CuY3O5 (Pbam) was studied in r2SCAN, where its total magnetic moment per atom equals 0.00 μB/atom. Be3Sb2P4 (C2/m) was studied in r2SCAN+rVV10, where its total magnetic moment per atom equals 0.00 μB/atom. Fe6H (P4/nmm) was studied in r2SCAN, where its total magnetic moment per atom equals 2.24 μB/atom. Within r2SCAN, Al5Sr3P (Amm2) is found to have a total magnetic moment per atom of 0.00 μB/atom. Ni4Sr9Na2O18 (P321) was studied in r2SCAN, where its total magnetic moment per atom equals 0.00 μB/atom. Within r2SCAN, MgSi(BO3)2 (R-3) is found to have a total magnetic moment per atom of 0.00 μB/atom. TaGaCoS5 (P3m1) was studied in HSE06+D3 (remark: the magnetic order is undecided), where its total magnetic moment per atom equals 0.10 μB/atom. alpha′-digallium trisulfide (Cc) was studied in r2SCAN, where its total magnetic moment per atom equals 0.00 μB/atom. Ba3Ca2(BO3)3Cl (C2221) was studied in r2SCAN, where its total magnetic moment per atom equals 0.00 μB/atom. Within r2SCAN, TiAsPSe6 (R3) is found to have a total magnetic moment per atom of 0.00 μB/atom. Bi5In2Ni3 (C2/m) was studied in r2SCAN, where its total magnetic moment per atom equals 0.00 μB/atom. Within r2SCAN, La2Sr3As4 (P21/m) is found to have a total magnetic moment per atom of 0.00 μB/atom. BiPtTiO6 (Pna21) was studied in r2SCAN+rVV10, where its total magnetic moment per atom equals 0.08 μB/atom. NbScF7 (P42/mnm) was studied in r2SCAN+rVV10 (remark: the magnetic order is undecided), where its total magnetic moment per atom equals 0.06 μB/atom. PtSi2As4 (P-1) was studied in r2SCAN+rVV10, where its total magnetic moment per atom equals 0.00 μB/atom. Zn3Fe3Ge4 (Im-3m) was studied in r2SCAN, where its total magnetic moment per atom equals 0.00 μB/atom.